{"compound": "RbZn4P3", "space_group": "P4/mmm", "method": "phonons at Γ and the response to a field (r2SCAN+rVV10)", "DC dielectric constant specified in the AMSET settings": 19.8, "effective PO phonon energy ħω_PO [meV]": 26}
{"compound": "TlFeO3", "space_group": "Pnma", "method": "r2SCAN+U", "computed band gap [eV]": 0.73}
{"compound": "Sc₅Zr₄N₁₀", "space_group": "#12", "method": "r2SCAN, with independent particles", "extinction coefficient k of the film at 248 nm": 1.20, "248 nm refractive index (RI) of the film": 2.59}
{"compound": "Ag₂InGaO₄", "space_group": "#164", "method": "AMSET without the carriers' screening of phonons (r2SCAN's bands fitted to HSE06's, with spin-orbit coupling)", "fraction of electron scattering due to polar phonons in the pure crystal at 600 K [%]": 95, "AMSET peak σS² along the most favourable axis divided by σS² along the least favourable axis at equal n-type doping and 600 K": 1.7, "peak n-type thermoelectric power factor S²σ at 600 K along the most favorable axis, from AMSET [μW/(cm K²)]": 5.0, "AMSET n-type conductivity at 600 K for n = 10¹⁹ cm⁻³ [S/cm]": 50, "μe (n = 10¹⁹ cm⁻³, 600 K, AMSET) [cm²/(V s)]": 31}
{"compound": "strontium silicofluoride (112̄0) surface", "space_group": "#166", "method": "r2SCAN+rVV10", "surface energy per unit area [J/m²]": 0.45}
{"compound": "α-cristobalite SiO2", "space_group": "P41212", "method": "HSE06", "computed band gap [eV]": 7.63, "observed": "SiO2 (amorphous, fused silica): band gap = 9.0 eV (298 K)"}
{"compound": "CdAlSbTe", "space_group": "#160", "method": "HSE06", "V/N [A^3/atom]": 32.1}
{"compound": "chalcopyrite copper thiogallate", "method": "r²SCAN", "compression modulus [GPa]": 86, "observed": "bulk modulus = 96 GPa (chalcopyrite)"}
{"compound": "ErFeAl", "space_group": "#38", "method": "r²SCAN", "remark": "4f moments left out", "total magnetic moment per atom [μB/atom]": 0.24, "observed": "ErFeAl (MgZn2 type, P63/mmc): saturation moment per atom = 2.11 μB"}
{"compound": "L11 silver antimony ditelluride", "method": "r2SCAN, for the best-conducting or the mean polarisation", "interband onset energy (interband ε₂ = 1, best-conducting or average polarisation) [eV]": 0.70}
{"compound": "BaIn2Sb4", "space_group": "Pnma", "method": "r²SCAN", "density [g/cm3]": 6.07, "energy relative to competing phases [meV atom⁻¹]": 18, "atomisation energy per atom [eV per atom]": 2.94, "observed": "density = 6.327 g/cm³ (orthorhombic, calculated from lattice parameters)"}
{"compound": "Zr₂Se₃", "space_group": "#12", "method": "r²SCAN", "ΔEf [eV per atom]": -1.58}